DFT results

When atomic O adsorbed on hydroxylated bixbyite Y2O3(111), with 3.1 bridging OH per nm² (coverage 0.52 per nm²) is calculated with r2SCAN+rVV10 (remark: a bond of the surface opens), the shortest O-Y bond length between adsorbate and surface is 2.29 Å and the shortest O(ads)–O(surf) bond is 1.50 Å.